Task: estimate the HSE06 hybrid DFT result for Ba2SiTe4 (space group P21/m).
Answer: calculated maximum gap around the Fermi energy 1.863 eV and calculated HOMO-LUMO gap 1.863 eV